{"formula": "CdLa2MnO6", "sg": "R-3, #148", "xc": "DFT-r2SCAN", "C44 [GPa]": 32.11, "largest local magnetic moment (spin contribution) [μB]": 2.647, "Hill-averaged Poisson ratio": 0.372, "isotropic aggregate VP [km/s]": 5.457, "S-wave velocity of the polycrystalline material [km/s]": 2.460, "θD^el [K]": 352.2}
{"formula": "In2S2Se", "sg": "R-3m, #166", "xc": "PET-MAD-S 1.6+D3(BJ) (machine-learned potential)", "C44 [GPa]": 12.87, "Hill-averaged Poisson ratio": 0.279}
{"formula": "In3AlSb2As2", "sg": "P3m1, #156", "xc": "DFT-PBEsol", "C44 [GPa]": 19.55, "Hill-averaged Poisson ratio": 0.300, "Vickers hardness (empirical model) [GPa]": 3.542, "isotropic aggregate VP [km/s]": 3.938, "S-wave velocity of the polycrystalline material [km/s]": 2.104, "θD^el [K]": 225.3}
{"formula": "CrRu3", "sg": "Pm-3m", "case": "on the lattice of CrCo3", "xc": "DFT-r2SCAN", "C44 [GPa]": 513.6, "largest local magnetic moment (spin contribution) [μB]": 0.031, "Hill-averaged Poisson ratio": 0.327, "isotropic aggregate VP [km/s]": 9.691, "S-wave velocity of the polycrystalline material [km/s]": 4.913, "θD^el [K]": 756.5}